First-principles data

BaTaNb2O6 [Amm2, No. 38], neutral Nb interstitial (Nb_i), 30-atom cell, from the pure elements by DFT-r2SCAN (remark: doubtful: it includes the strain energy of another functional's geometry) => E_f 3.0 eV
Si2GeSn (11-20) surface [P3m1, No. 156], 8.2 Å film, hydrogen-capped by DFT-r2SCAN => excess energy per unit surface area vs. the bulk and free H2 molecules 0.187 J m⁻²
Nb4CN2 [I-4m2], (100) surface, 6.6 Å film by DFT-PBEsol => surface energy σ 1.9 J m⁻²
InAl3O6 [Cm, No. 8], N-on-O substitution (N_O) (site 4 of 6), 5.56% N by DFT-PBEsol => calculated widest DOS gap near the Fermi level E_F 2.536 eV, calculated E_gap (HOMO-LUMO) 0.267 eV
NaSbSeTe (11-20) surface [R3m, No. 160], 8.4 Å film by HSE06@PBE => calculated band-gap energy 1.5 eV
HfRhGe [P-62m] by DFT-PBE => volume per atom 17 Å³/atom
In3Al3AsSb5 [Pmm2, No. 25], Sn-on-In substitution (Sn_In) (site 3 of 3), 1 in 6 by DFT-r2SCAN => length of lattice vector a 4.424 Å, lattice constant b 4.509 Å, c-axis lattice parameter 18.83 Å, average distance from the impurity site to the 4 nearest atoms 2.800 Å, per-atom volume change ΔV/V_0 1.012 %
1T-titanium diselenide [P-3m1, No. 164], free-standing 2D crystal, 4 layers by PBE+D3(BJ) => energy of cleavage 0.6 J m⁻²
zinc-blende aluminum nitride by r²SCAN+D4 => calculated widest DOS gap near the Fermi level E_F 3.947 eV, calculated E_gap (HOMO-LUMO) 3.947 eV; vs observed: band gap = 5.34 eV (zincblende)
Mg2AsBr [R3m, No. 160], neutral Mg vacancy (V_Mg) (3-fold site), 28-atom cell by DFT-PBEsol => calculated E_gap (HOMO-LUMO) 0.000 eV
NbPSe [Immm], (001) surface, 6.2 Å film by DFT-PBEsol => density of states within about 0.2 eV of the Fermi energy 0.527 states/eV per atom
CdZnS2 (11-20) surface [R3m, No. 160], 7.9 Å film by DFT-PBE => calculated band-gap energy 2.0 eV
MoB2 (molybdenum diboride) [P6_3/mmc, No. 194], C-on-B substitution (C_B) (site 2 of 3), 12.5% C by DFT-r2SCAN => density of states within about 0.4 eV of the Fermi energy 0.404 states/eV per atom
antiperovskite La3InC by DFT-PBE => density of states within about 0.4 eV of the Fermi energy 0.734 states/eV per atom
Mn3Ir (10-10) surface [P6_3/mmc, No. 194], 13.3 Å film by revPBE (remark: doubtful) => density of states within about 0.2 eV of the Fermi energy 0.982 states/eV per atom
Pt3SSe5, neutral Pt vacancy (V_Pt) (next to 2 S and 4 Se) in a sheet, 27-atom cell, from the pure elements by PET-MAD-S 1.6 (machine-learned potential) => E_f 3.5 eV
Fe2AsCl [P4mm, No. 99], free-standing 2D crystal, 2 layers by rev-vdW-DF2 => density of states within about 0.2 eV of the Fermi energy 0.511 states/eV per atom, spin polarization near E_F 30.95 %, largest atomic spin magnetic moment 2.291 Bohr magnetons
NaCrN2 [I-42d] by DFT-PBE => density of states within about 0.4 eV of the Fermi energy 0.373 states/eV per atom, largest atomic spin magnetic moment 1.066 Bohr magnetons
Zr2MoWTe16 [I422, No. 97] by SevenNet-l3i5 (machine-learned potential) => formation energy per atom -0.3 eV per atom
InAlPSb [P3m1], neutral Sb vacancy, 36-atom cell, from the pure elements by DFT-PBEsol (remark: doubtful) => E_f 2.7 eV
TaVRu2 (110) surface [P4/mmm, No. 123], 8.3 Å film by rSCAN => density of states within about 0.2 eV of the Fermi energy 1.016 states/eV per atom
MoS2 (molybdenum disulfide), free-standing 2D crystal by DFT-HSE06 => electron affinity (EA) 4.0 eV
rock-salt lead telluride, Sb-on-Te substitution (Sb_Te), 1 in 16 by SCAN (remark: doubtful: it includes the strain energy of another functional's geometry) => substitution energy 1.3 eV
Ga2AlAsSb2 (100) surface [Imm2, No. 44], 8.6 Å film by DFT-PBEsol => ionization energy 4.7 eV